## tetragonal Cr₂B, Ga_B, substituted fraction x = 1/8
r²SCAN results
lattice parameter a: 5.194 Å
cell length c: 4.291 Å
average nearest-neighbor distance at the 10-coordinate dopant site: 2.308 Å
lattice volume change on a per-atom basis: 4.500 %

## SrMgAu₂Ga₂ intermetallic (P3̄m1), Sn_Mg, substituted fraction x = 1/9
r²SCAN results
lattice parameter a: 4.470 Å
cell length c: 7.445 Å
average nearest-neighbor distance at the 12-coordinate dopant site: 3.013 Å
lattice volume change on a per-atom basis: 0.240 %

## CdSiP₂ (I4̄2d), Mn_Si, substituted fraction x = 1/10
r²SCAN results
lattice parameter a: 5.686 Å
cell length c: 10.56 Å
average nearest-neighbor distance at the 4-coordinate dopant site: 2.306 Å
lattice volume change on a per-atom basis: 0.472 %

## Hg4S2SeTe (I-42m), As substituting for Te, 1 in 4
r²SCAN results
lattice parameter a: 6.102 Å
cell length c: 12.38 Å
average nearest-neighbor distance at the 4-coordinate dopant site: 2.561 Å
lattice volume change on a per-atom basis: -1.562 %

## Sc₈C₃Se₃O (R3̄m)
r²SCAN results
lattice parameter a: 6.891 Å
cell length c: 18.12 Å

## InSbTe₂ (R3̄m), Bi_Te, doped with 7.14% bismuth
r²SCAN results
lattice parameter a: 4.467 Å
cell length c: 22.18 Å
average nearest-neighbor distance at the 6-coordinate dopant site: 3.160 Å
lattice volume change on a per-atom basis: -0.420 %

## AgBiTe2 (R-3m)
r²SCAN results
lattice parameter a: 4.407 Å
cell length c: 21.12 Å

## V₃Cr₄ intermetallic (R3̄), Mn_Cr (next to 8 Cr), substituted fraction x = 1/16
r²SCAN results
lattice parameter a: 10.79 Å
cell length c: 4.991 Å
average nearest-neighbor distance at the 8-coordinate dopant site: 2.475 Å
lattice volume change on a per-atom basis: -0.282 %

## Pd₅AuAl₆ intermetallic (P2/m)
r²SCAN results
lattice parameter a: 4.363 Å
b: 6.081 Å
cell length c: 6.884 Å
mass density: 8.511 g/cm3
mean NN distance: 2.618 Å
conventional unit-cell parameter β: 107.9 deg

## IrGe₄ (iridium germanide) (P3₁21), Pt_Ge (site 2 of 3), substituted fraction x = 1/24
r²SCAN results
lattice parameter a: 6.250 Å
cell length c: 7.833 Å
average nearest-neighbor distance at the 4-coordinate dopant site: 2.502 Å
lattice volume change on a per-atom basis: 0.891 %

## LiMgBN2 (I-4m2), S substituting for N, 1 in 18
r²SCAN results
lattice parameter a: 3.841 Å
cell length c: 8.901 Å
avg. dopant–NN distance: 1.707 Å
lattice volume change on a per-atom basis: 4.317 %

## Mg₃CdSe₄ (magnesium cadmium selenide) (P4̄3m), Cu_Cd, substituted fraction x = 1/8
r²SCAN results
lattice parameter a: 5.974 Å
average nearest-neighbor distance at the 4-coordinate dopant site: 2.454 Å
lattice volume change on a per-atom basis: -0.885 %

## Sc₄As₃Te (P6₃/mmc), P_As (site 1 of 2), substituted fraction x = 1/18
r²SCAN results
lattice parameter a: 3.934 Å
cell length c: 25.77 Å
average nearest-neighbor distance at the 6-coordinate dopant site: 2.678 Å
lattice volume change on a per-atom basis: -0.338 %

## Zr5Si2As (Fmmm), W substituting for Zr (4-fold site), 1 in 20
r²SCAN results
lattice parameter a: 9.721 Å
b: 9.723 Å
cell length c: 12.80 Å
average nearest-neighbor distance at the 4-coordinate dopant site: 2.639 Å
lattice volume change on a per-atom basis: -1.109 %

## baddeleyite-type TaNO, Te_Ta, doped with 12.5% tellurium
r²SCAN results
lattice parameter a: 5.004 Å
b: 5.057 Å
cell length c: 5.212 Å
average nearest-neighbor distance at the 7-coordinate dopant site: 2.137 Å
lattice volume change on a per-atom basis: 1.680 %

## UNi₄In intermetallic (F4̄3m), Cd_In, substituted fraction x = 1/4
PBEsol results
lattice parameter a: 6.913 Å
average nearest-neighbor distance at the 16-coordinate dopant site: 2.890 Å
lattice volume change on a per-atom basis: -0.387 %